Computed values

Within HSE06 hybrid DFT, the Mn interstitial (Mn_i) in normal spinel magnesium aluminate (with the pure elements as reservoirs) (remark: a lower state may be missing; a hybrid suits this metal reservoir poorly; not checked against measurements) is found to have a formation energy in the 0 charge state with the Fermi level at the valence band maximum of 7.92 eV.

An As atom occupying a Si lattice site neighboring an Al atom occupying a Si lattice site (AsSi–AlSi) in α-quartz silica (in its lowest form at each charge) was studied in HSEsol (remark: not checked against measurements), where its relaxation volume ΔV_rel of the +1 charge state, Fermi energy at the valence band edge equals 0.9 Å^3 and its relaxation volume in charge state +1 with the Fermi level at the conduction band minimum equals 17.6 Å^3.

An O atom (neighbours Ga at 1.88 Å (which has 4 O), In at 2.05 Å (4 O), In at 2.13 Å (5 O)) in amorphous In-Ga oxide (In:Ga = 1:1) (defect-free, quenched sample 7, 1 eV broadening, energy scale calibrated to ZnO's measured peak) was studied in r2SCAN with a full core hole (remark: not checked against measurements; a learned potential made the glass), where its maximum cross-section σ_max of the 1st of 2 O K-edge absorption peaks equals 1.28 Mb and its absolute height of the 2nd of 2 peaks in the oxygen K-edge absorption spectrum equals 0.78 Mb.

SiH2Cl_ad on the Si termination of tetragonal MoSi2(112) already bearing F adatoms at an areal density of 16.9 nm⁻² (1.24 nm² cell) was studied in RPBE//rev-vdW-DF2 (remark: the same calculation in rev-vdW-DF2 missed its lab check on clean surfaces; the surface itself rearranges; the layer rearranges into a higher form than its reference, and a lower one may exist; an adsorbed state may be short-lived; the layer has a lower arrangement that the search missed; may include a further rebuilding of the surface), where its adsorption energy difference from the bare surface (positive if weaker) equals 1.89 eV.